| crystal | space group | system | method | remark | result |
|---|---|---|---|---|---|
| otherwise H-covered Si(001)-2×1 | - | reaction SiH2Cl* → SiH* + HCl(g) (elimination from an adsorbed fragment; the group's Cl leaves with one of its own H atoms) at the two atoms of one dimer (Ge-SiH2Cl and Ge-H), 2.36 nm² cell | ωB97M-V//r²SCAN+rVV10 | not checked against measurements | activation energy from the start of the reaction path 3.19 eV; reverse reaction barrier relative to the adsorbed product state 0.48 eV; overall reaction barrier, maximum energy rise from any state to a subsequent state, including product desorption 3.19 eV |
| gas-phase ion-pair formation e⁻ + WCl5(NHMe) → WCl4(NHMe)⁺ + Cl⁻ + e⁻ | - | - | PBE0-D3(BJ)//ωB97X-D3(BJ) | not checked against measurements | thermodynamic energy threshold E_thr at 0 K 6.64 eV |
| Ru(0001) with 6.0 Cl per nm² on its terrace | - | etch step *RuCl2 + *Cl → RuCl3(g) (the Ru is an adatom, and takes Cl from the terrace), 1.01 nm² cell | RPBE//r²SCAN+rVV10 | not checked against measurements | reaction energy to the adsorbed product in its lowest form found -0.50 eV |
| WC (tungsten carbide) | P6̄m2 | C lattice sites left vacant at random, concentration 6% on the carbon sublattice, 2.9 per 100 sites overall | GGA-PBEsol | - | typical dNN(C–C) 2.83 Å; typical shortest C–W distance for each C atom 2.17 Å; typical dNN(W–W) 2.82 Å |
| non-crystalline In-Zn oxide of metal composition In:Zn = 1:1 | - | In atom (bonded to 5 O at 2.11 to 2.24 Å), pristine structure from quench run 4 | r²SCAN with semicore states | such values missed their lab check, which had only other elements; a learned potential made the glass | ¹¹⁵In C_Q 187 MHz |
| amorphous InGaZnO4 of low density (5.53 g/cm³) | - | In atom (bonded to 4 O; 2.66 Å from the defect) at interstitial H (charge +1; as a hydroxyl; nearest metals Ga at 2.4 Å, In at 2.7 Å, Ga at 2.8 Å, Zn at 2.9 Å and In at 3.5 Å) | HSE06 on r²SCAN geometries | such values missed their lab check, which had only other elements; a learned potential made the glass | ¹¹⁵In C_Q 259 MHz |
| bare Si(100), with buckled dimers (p(2×2)) | - | band of the C-H stretch of CH2 bonded to C and N (the higher in wavenumber of 2 such; 2 modes per cell) at the reacting site after the step Hf(NEtMe)4 → Hf(NEtMe)3* + NEtMe*, 1.2 nm² cell | rev-vdW-DF2 | the product may have lower forms | ⟨d⟩ of the stretching bonds 1.106 Å |
| chlorine incorporated in place of oxygen in an amorphous oxide of In, Ga and Zn in the atomic ratio 1:2:1 | - | O site, pre-defect nearest-neighbor distances 1.95 Å (Ga), 1.98 Å (Ga), 2.03 Å (Zn), 2.16 Å (In) | DD-PBE0 | a learned potential made the glass; not checked against measurements; one site in one model | ΔE for filling V_O with ½Cl₂ (q = 0 → +1, EF = E_CBM, negative if favorable) -1.57 eV; ΔE for filling V_O with ½Cl₂ (q = +2 → +1, EF = E_CBM, negative if favorable) -2.86 eV |
| reaction C2* → 2 C* on CoSi2(111) | - | - | non-spin-polarized r²SCAN+rVV10//rev-vdW-DF2 | the same calculation in rev-vdW-DF2 missed its lab check; these minima needn't be the lowest | Ea (forward, from the last local minimum before the TS) 1.920 eV; intrinsic reverse barrier from the local minimum adjoining the transition state on the product side -0.006 eV |
| non-crystalline In-Zn oxide of metal composition In:Zn = 1:2 | - | O atom (bonded to 1 In and 3 Zn; 3.27 Å from the defect) at an O vacancy (charge 0; the missing O was bonded to 2 In and 2 Zn; nearest metals Zn at 1.7 Å, In at 1.8 Å, In at 2.1 Å, Zn at 2.9 Å and Zn at 3.5 Å) | HSE06 on r²SCAN geometries | such values missed their lab check; a learned potential made the glass; it may ionize in a larger cell | nuclear quadrupole coupling constant C_Q of ¹⁷O 2.39 MHz |
| Zn/Nb co-doped rocksalt GaN with 4.17% Zn and 2.08% Nb on the cation sites | - | zero stress, one Ga₄₅Zn₂NbN₄₈ special quasirandom structure (SQS) | GGA-PBEsol | the same calculation in r2SCAN+rVV10 missed its lab check | ΔE relative to wurtzite 802.4 meV per formula unit |
| [Al(C₆H₄O₂)(OH)(H₂O)₃] in water | - | octahedral, singlet, ligand bound by 2 phenolic O; ligand, in any protonation state: catecholate | B3LYP-D4/C-PCM with no outer waters | - | internuclear distance between the most positively charged H and the O bonded to it 0.971 Å; vibrational ZPE 461.9 kJ mol⁻¹; Al coordination number 6 |
| one additional Li atom in an amorphous SiO₂ network carrying one OH group per six Si atoms | - | charge q = +1, average of all cells | DD-PBE0 on r²SCAN geometries | not checked against measurements; the glass is a bond-switching model | barrier for 10 Å migration out of its deepest site 0.83 eV |
| non-crystalline Hf₂Si₂O₅N₂ | - | reaction Si-N + NH3 → Si-NH2 + H-N of one molecule with one Si-N bond, averaged over 3 representative bonds | rev-vdW-DF2 on r²SCAN+rVV10 geometries | barely checked against measurements; a learned potential made the glass; probably about 0.2 eV too low, to judge by coupled cluster on molecules; the search is unsure in glasses with a metal; at some sites the attacked bond doesn't fully break; at some sites a higher saddle may lie on the way | ΔE‡ (relative to the separated gas molecule and glass) 2.10 eV |
| dissociative electron capture by gaseous Sn(O)H to give SnH⁻ and atomic oxygen | - | - | r²SCAN-D4//ωB97X-D3(BJ) | not checked against measurements | thermodynamic energy threshold E_thr at 0 K 2.53 eV |
| AlH(CH₃)F(a) → Al(CH₃)F(a) + H(a) on the Al-terminated (100) face of RuAl | - | - | RPBE//rev-vdW-DF2 | this method puts whole depositions too far uphill | reaction energy relative to isolated adsorbed species, without coadsorbate interactions 0.73 eV |
| the reaction BN(CH3)2* → N(CH3)2* + B* on Mo(321) | - | - | rev-vdW-DF2 | this method missed its lab check | forward barrier Ea,fwd, referenced to the adsorbed reactant 1.22 eV |
| gaseous AsMe2Ph | - | name: dimethyl(phenyl)arsine | ωB97X-D3(BJ) | - | E_ZPE 4.532 eV |
| Li2Pd | P6/mmm | - | r²SCAN | not checked against measurements; the lattice has imaginary phonons at 295 K in one or more functionals | open-sheet share of the Fermi surface area 93 %; contribution of closed electron sheets to the total Fermi surface area 7 % |
| (001) TiO₂/GeO₂ SL (anatase) | - | 2/2 cation-plane stacking, zero stress, P21/m symmetry | GGA-PBEsol | not checked against measurements | minimum Γ-point optical phonon wavenumber (24-atom cell, without LO/TO splitting) 69 cm^-1; highest Γ-point optical phonon frequency (24-atom cell, without LO-TO splitting) 812 cm^-1 |
| free-standing (101) slab of tetragonal (P42/nmc) Hf₀.₅Zr₀.₅O₂ with 5 cation layers | - | indexed on a 3.6 × 3.6 × 5.2 Å cell, Hf and Zr in alternate planes, in-plane lattice relaxed, with areas as cut, bare | PBEsol on r²SCAN+rVV10 geometries | not checked against measurements | surface formation energy (mean of both faces) 1.05 J m-2; energy measured from that of the bulk P21/c monoclinic structure 402.3 meV per cation; E(parent bulk) − E(monoclinic P21/c bulk) 106.6 meV per cation; absolute electrostatic potential energy difference between the vacuum regions on either side of the slab 0.13 eV |
| clean (111) facet of Cu | - | (cyclopentadienyl)tris(dimethylamido)hafnium adsorbed on a full inhibitor layer of 1,2,4-triazole (bound by triazole → C2H2N3* + ½ H2; 5.4 per nm²), less one molecule per cell,, 1.48 nm² surface unit cell | transition-state theory on rev-vdW-DF2//r²SCAN+rVV10 | not checked against measurements; the inhibitors move aside, over an unknown barrier; with estimated vibrations | Arrhenius parameter Ea of molecular desorption at 250 °C 1.18 eV; base-10 logarithm of the rate constant for desorption of the intact molecule in s⁻¹ at 150 °C 5.4; base-10 logarithm of the rate constant for desorption of the intact molecule in s⁻¹ at 250 °C 8.1; base-10 logarithm of the rate constant for desorption of the intact molecule in s⁻¹ at 350 °C 9.9 |
| O vacancy with 2 added H atoms near the amorphous HfO₂/amorphous In₃GaZn₂O₈ interface | - | at a depth of 6.4 Å in amorphous In₃GaZn₂O₈ from interface 1 | r²SCAN | one site in one model; a lower structure may be missing; the passivant doesn't stay bonded at the defect; not checked against measurements | energy released on binding 2 free H atoms, for EF = E_VBM of amorphous In₃GaZn₂O₈ 7.91 eV; binding energy of 2 H relative to free atoms (positive = bound), with the Fermi level at midgap of amorphous In₃GaZn₂O₈ 6.73 eV; Eb relative to 2 free H atoms (positive if bound), EF at the CBM of a-In₃GaZn₂O₈ 5.55 eV |
| NiSi (MnP-type), (111) twin boundary, S on Si site | - | most compressed Si substitutional site, solute coverage 1/1.14 nm⁻² | r²SCAN | not checked against measurements | E_seg vs. substitutional solute in bulk NiSi (E_seg < 0: segregation favored) -0.10 eV |